{"formula": "4H-silicon carbide", "case": "N_{C}-Fᵢ associate, 4H polytype, quasi-cubic carbon site, +1 charge state, spin-1/2, approximately Cs symmetry", "xc": "DD-PBE0 on HSE06 geometries", "remark": "this charge is never the stable one", "total carbon spin population [electrons]": 0.27, "total fluorine spin population [electrons]": 0.08, "total nitrogen spin population [electrons]": 0.61, "total silicon spin population [electrons]": 0.04}